DFT results

Crystal, System, Method, Remark, Result
non-crystalline Al2O3 with 7.2 surface OH groups per square nanometer, "reaction OH* + APTES → C9H22NO3Si* + H2O (APTES = (3-aminopropyl)triethoxysilane), 1.11 nm² cell", optB88-vdW//r2SCAN+rVV10, r2SCAN+rVV10 missed its lab check on barriers; a lower path may exist; crowded by its periodic images; one patch of a glass that a learned potential made; the slab has a lower form, energy barrier with respect to the adsorbed state 1.63 eV; E_TS relative to the separated reactants -0.86 eV
amorphous Si3N4 with NH2 and NH surface densities of 4.3 and 4.3 nm⁻², "etch step (*N)3Si(NH2) + HF(g) → (*N)3SiF + NH3(g) (HF replacing NH2), at the Si that starts bonded to N at 1.72, N at 1.75, N at 1.77 and N at 1.77 Å, whose 1.72 Å bond breaks, 1.16 nm² cell", RPBE//r2SCAN+rVV10, "r2SCAN+rVV10 missed its lab check on barriers; its edge-sharing tetrahedra may be unusually reactive; one patch of a glass that a learned potential made; one site of one small amorphous model; the surface is metastable, as it has a lower form", reaction barrier measured from the adsorbed initial state 1.16 eV; TS energy relative to isolated reactants 0.52 eV; energy barrier for the back reaction from the adsorbed product complex 1.76 eV
non-crystalline TiO2 with 4.1 surface OH groups per square nanometer, "reaction RuCp2 → Ru(C5H5)* + C5H5* (RuCp2 = bis(cyclopentadienyl)ruthenium), 1.46 nm² cell", r2SCAN+rVV10, this method missed its lab check on barriers; a higher saddle may lie on the way; one patch of a glass that a learned potential made; the saddle covers only part of the step, energy barrier with respect to the adsorbed state 2.28 eV; E_TS relative to the separated reactants 1.23 eV
"amorphous SiO2 with 4.1 OH per nm², carrying the product of O-H* + Mo(cht)(CO)3 → O-Mo(CO)3(cht·H)*", "reaction Mo(CO)3(cht·H)* + H2 → MoH(CO)3* + cht·H2, 1.45 nm² cell", HSE06-D3(BJ)//r2SCAN+rVV10, not checked against measurements; one patch of a glass that a learned potential made; the slab has a lower form, "energy barrier with respect to the adsorbed state 1.14 eV; E_TS relative to the separated reactants 0.97 eV; energy of the adsorbed products relative to the separated reactants -0.02 eV; overall energy change of reaction from isolated reactants to isolated products 1.15 eV; annealed-surface reaction energy, separated reactants to separated products 0.80 eV; energy required to desorb the gaseous product 1.17 eV"
H-passivated Si(001)-(2×1) with nonrebonded SB step edges, "reaction PH3(g) + H* → PH2* + H2(g) (exchange with a surface group; the two bonds swap partners) at a surface Si atom at a step's edge, 4.73 nm² cell", HSE06-D3(BJ)//r2SCAN+rVV10, not checked against measurements, "activation energy with respect to the adsorbed reactant 2.18 eV; E_TS relative to separated reactants 1.89 eV; reverse barrier height with respect to the products in their adsorbed state 2.16 eV; max(E_j − E_i) over all states i and later states j of the reaction path, including the desorbed state 2.18 eV"
clean Si(001)-2×1 with a single As atom at the nearest non-bonded equivalent surface site, "reaction SiH4(g) → SiH3* + H* (dissociative adsorption) at the two atoms of one dimer (bare Si and bare Si), 2.36 nm² cell", rev-vdW-DF2//r2SCAN+rVV10, r2SCAN+rVV10 missed its lab check on barriers, "activation energy with respect to the adsorbed reactant 0.38 eV; E_TS relative to separated reactants -0.02 eV; activation energy of the reverse reaction 2.07 eV; overall reaction barrier, maximum energy rise from any state to a subsequent state 0.38 eV"
clean amorphous HfO2 surface, "etch step Br2(g) → Br (on 1 Hf) + Br (on 2 Hf and 1 O) (Br2 breaking its Br-Br bond), 1.19 nm² cell", HSE06-D3(BJ)//r2SCAN+rVV10, not checked against measurements; a lower path may exist; one patch of a glass that a learned potential made, "ΔE‡ relative to the initial state 0.07 eV; transition state energy with respect to the separated reactants -0.99 eV; activation energy of the reverse reaction 0.25 eV; overall activation energy, taken as the largest climb from any state to a later one 0.07 eV"
otherwise clean Si(001)-2×1 in which one P atom replaces the first atom's dimer partner, "reaction H* + H* → H2(g) (recombinative desorption) at neighbouring atoms of two dimers in one row (Si-H and Si-H), 2.36 nm² cell", RPBE//r2SCAN+rVV10, r2SCAN+rVV10 missed its lab check on barriers; a bare dimer is flat rather than buckled in some state, activation energy 2.04 eV; reverse barrier height with respect to the products in their adsorbed state 0.26 eV
clean germanium (001) surface with a 2×1 reconstruction, "reaction SiH2Cl2(g) → SiHCl2* + H* (dissociative adsorption) at the two atoms of one dimer (bare Ge and bare Ge), 2.56 nm² cell", r2SCAN+rVV10, this method missed its lab check on barriers, "activation energy with respect to the adsorbed reactant 0.49 eV; E_TS relative to separated reactants 0.05 eV; activation energy of the reverse reaction 1.73 eV; overall reaction barrier, maximum energy rise from any state to a subsequent state 0.49 eV"
bare TiN(100), "reaction MoOF4 → MoOF3* + F*, 1.16 nm² cell", r2SCAN+rVV10, this method missed its lab check on barriers, energy barrier with respect to the adsorbed state 1.21 eV; E_TS relative to the separated reactants -4.05 eV
Cu2O(100) with 5.6 bridging OH/nm² (model of native copper oxide), "reaction O-H* + HfCp(NMe2)3 → O-Hf(C5H5)(NMe2)2* + HNMe2 (HfCp(NMe2)3 = (cyclopentadienyl)tris(dimethylamido)hafnium), 1.43 nm² cell", optB88-vdW//r2SCAN+rVV10, r2SCAN+rVV10 missed its lab check on barriers, energy barrier with respect to the adsorbed state 0.27 eV; E_TS relative to the separated reactants -0.99 eV
clean (001)-oriented Si0.5Ge0.5 surface with a 2×1 surface unit cell, "reaction PH3(g) → PH2* + H* (dissociative adsorption) at the two atoms of one dimer (bare Si and bare Si), 2.46 nm² cell", rev-vdW-DF2//r2SCAN+rVV10, r2SCAN+rVV10 missed its lab check on barriers; one random arrangement of the alloy, activation energy with respect to the adsorbed reactant 0.84 eV; E_TS relative to separated reactants -0.35 eV; activation energy of the reverse reaction 1.69 eV
bare copper(111), "reaction SiH4 → SiH3* + H*, 0.88 nm² cell", r2SCAN+rVV10, this method missed its lab check on barriers; the saddle may be that of another motion, energy barrier with respect to the adsorbed state 0.01 eV; E_TS relative to the separated reactants -0.59 eV; largest step barrier relative to a minimum on the path 0.11 eV
otherwise H-covered 4H-SiC(0001) with bilayer steps, "reaction C2H2(g) → C2H2* (addition to dangling bonds; one C atom bonds to each site) at two neighbouring atoms of a step's edge (bare C and bare C), 2.62 nm² cell", HSE06-D3(BJ)//r2SCAN+rVV10, r2SCAN+rVV10 missed its lab check on barriers; a spin crossing wasn't calculated, "activation energy with respect to the adsorbed reactant 0.34 eV; E_TS relative to separated reactants 0.07 eV; activation energy of the reverse reaction 4.45 eV; overall reaction barrier, maximum energy rise from any state to a subsequent state 0.34 eV"
Nb(110) with 0.8×10¹⁴ F/cm² on its terrace, "etch step *NbF2 + *F → NbF3(g) (the Nb is an adatom, and takes F from the terrace), 1.23 nm² cell", r2SCAN+rVV10, not checked against measurements, activation energy 0.75 eV; reverse activation barrier relative to an intermediate 0.39 eV
"amorphous WO3 with an OH density of 4.1 nm⁻², as a model of native W oxide", "reaction Mo(CO)6 → Mo(CO)5* + CO, 1.46 nm² cell", rev-vdW-DF2//r2SCAN+rVV10, "r2SCAN+rVV10 missed its lab check on barriers; an approximate top, which may be no true saddle; one patch of a glass that a learned potential made", energy barrier with respect to the adsorbed state 1.23 eV; E_TS relative to the separated reactants 0.76 eV